Calculated properties

compound & space group & case & functional & surface energy per unit area [J/m^2] \\
\hline
Li2Hf3N4 & Immm & (011) surface & DFT-r2SCAN & 1.04 \\